At the LDA level, BaGeSi2Zn (space group I-4m2) shows a density of states within about 0.2 eV of the Fermi energy of 0.363 states/eV per atom. According to HSE06, CuNiTe (space group F-43m) (at a pressure of 20 GPa) has a density of states within about 0.2 eV of the Fermi energy of 0.323 states/eV per atom and a Fermi-surface average of v_F of 9.331 10⁵ m/s.